Calculated properties

HSE06 ΔSCF gives a Si atom (bonded to 1 O at 1.65 Å, 1 Cl at 2.07 Å, 1 Si at 2.31 Å and 1 Ge at 2.32 Å; bonded to the added Cl; 0.8 Å into the Si0.5Ge0.5 from the Si0.5Ge0.5/SiO2 interface at the channel's upper face) at a Si dangling bond (backed by one Ge, one O and one Si) with added Cl (charge 0; 0.2 Å into the Si0.5Ge0.5 from the Si0.5Ge0.5/SiO2 interface at the channel's upper face) in a stack of HfO2 with an interfacial layer of SiO2 on Si0.5Ge0.5(001) strained to match silicon (remark: atoms' shifts narrowly missed their lab check; one small model of the interface; the alloy is an ordered stand-in; the frozen core made Si's shifts 12% too large in test molecules) a Si 2p core-level shift relative to the same atom in the defect-free structure of 0.72 eV.
PBEsol ΔSCF on HSE06 geometries predicts that a Si atom (bonded to 4 C at 1.79 to 1.90 Å; bonded to the added C; 5.8 Å into the 4H-SiC from the interface at the Si face (0001) of 4H-SiC) at interstitial C (charge 0; spin moment 2 μB; 6.8 Å into the 4H-SiC from the interface at the Si face (0001) of 4H-SiC) in a stack of SiO2 on the polar faces of 4H-SiC (remark: atoms' shifts narrowly missed their lab check; one small model of the interface; the mean of any spin-split line; the frozen core made Si's shifts 12% too large in test molecules) has a Si 2p core-level shift relative to the same atom in the defect-free structure of -0.23 eV.
r2SCAN ΔSCF predicts that interstitial Fe in 4H-SiC (space group P63mc) (4H polytype, charge -2, atom: Si with 4 C at 1.88 to 1.95 Å and 1 Fe at 2.21 Å, 2.2 Å from the defect) (remark: such values missed their lab check; the frozen core may make Si's shifts 10 to 20% too large) has a Si 2p XPS chemical shift vs. the equivalent site in the defect-free crystal of -1.15 eV, a Si 2p BE shift referenced to the mean over Si sites in the pristine host of -1.13 eV, a Si 2p BE shift due to initial-state effects, relative to the same lattice site in the pristine bulk of -0.95 eV and a final-state term of the Si 2p CLS (referenced to the equivalent site in the defect-free bulk) of -0.20 eV.
PBEsol ΔSCF on HSE06 geometries predicts that a Si atom (bonded to 3 O at 1.60 to 1.63 Å and 1 Si at 2.37 Å; 1.3 Å from the defect's centre; 4.0 Å into the amorphous SiO2 from the interface) at an O vacancy (charge 0; 4.6 Å into the amorphous SiO2 from the interface) in a stack of monoclinic HfO2(001) film on an amorphous SiO2 substrate (remark: atoms' shifts narrowly missed their lab check; one small model of the interface; the frozen core made Si's shifts 12% too large in test molecules) has a ΔBE(Si 2p) vs. the interior mean of defect-free amorphous SiO2 of -1.12 eV, a Si 2p core-level shift in the initial-state approximation, relative to the average for atoms inside the amorphous SiO2 in the absence of the defect of -0.61 eV and a final-state contribution to the Si 2p core-level shift relative to the mean line inside defect-free amorphous SiO2 of -0.51 eV.
PBEsol ΔSCF on HSE06 geometries predicts that a Si atom (bonded to 2 N at 1.64 to 1.66 Å and 1 Si at 2.26 Å; 1.7 Å from the defect's centre; 4.6 Å into the amorphous Si3N4 from the interface at the Ga face (0001) of GaN) at an N vacancy (charge +1; 5.1 Å into the amorphous Si3N4 from the interface at the Ga face (0001) of GaN) in a stack of Si3N4/GaN (polar faces) (remark: atoms' shifts narrowly missed their lab check; one small model of the interface; includes a wider rearrangement of the stack; atoms move off their sites; a lower structure may be missing; the frozen core made Si's shifts 12% too large in test molecules) has a ΔBE(Si 2p) vs. the interior mean of defect-free amorphous Si3N4 of -0.37 eV, a Si 2p core-level shift in the initial-state approximation, relative to the average for atoms inside the amorphous Si3N4 in the absence of the defect of 0.19 eV and a final-state contribution to the Si 2p core-level shift relative to the mean line inside defect-free amorphous Si3N4 of -0.56 eV.
r2SCAN ΔSCF on HSE06 geometries predicts that a Si atom (bonded to 3 O at 1.64 to 1.65 Å and 1 Si at 2.63 Å; 1.3 Å from the defect's centre; 3.1 Å into the amorphous SiO2 from the interface) at an O vacancy (charge 0; 3.0 Å into the amorphous SiO2 from the interface) in a stack of SiO2 on Si0.5Ge0.5(001) biaxially strained to the Si lattice constant (remark: atoms' shifts narrowly missed their lab check; one small model of the interface; the alloy is an ordered stand-in; a final state kept from drawing electrons into an empty level; the frozen core made Si's shifts 12% too large in test molecules) has a Si 2p core-level shift relative to the same atom in the defect-free structure of -0.71 eV.
HSE06 ΔSCF on r2SCAN geometries predicts that the Y_Zr-V_O complex in zircon-type ZrSiO4 (charge -1, atom: Si with 3 O at 1.67 to 1.69 Å, 1.4 Å from the defect) (remark: such values missed their lab check; the frozen core may make Si's shifts 10 to 20% too large) has a Si 2p core-level shift relative to the perfect crystal of -1.48 eV.
PBEsol ΔSCF on HSE06 geometries gives a Si atom (bonded to 2 O at 1.63 to 1.64 Å and 2 Si at 2.33 Å; bonded to the added O; 0.6 Å into the Si from the interface) at a Si dangling bond (backed by two Si and one O) with added OH (charge 0; 0.4 Å into the amorphous HfO2 from the interface) in a stack of HfO2 on (001)-oriented Si (remark: atoms' shifts narrowly missed their lab check; one small model of the interface; the frozen core made Si's shifts 12% too large in test molecules) a silicon 2p core-electron binding energy relative to its average inside the Si with the defect absent of 1.15 eV, an initial-state part of ΔEB(Si 2p) w.r.t. the mean EB of interior sites in the Si with the defect absent of 0.51 eV and a total minus initial-state Si 2p binding energy shift, both relative to the interior average of the defect-free Si of 0.64 eV.